Simulation summary

DFT (r2SCAN) run on lithium scandium beryllium phosphide (LiSc₂Be₆P₆) [P3̄1m, no. 162] finished: ΔE_f = -0.77 eV/atom
DFT (r2SCAN) run on TaSeS [P6₃/mmc, no. 194] finished: total magnetic moment per atom = 0.00 μ_B/atom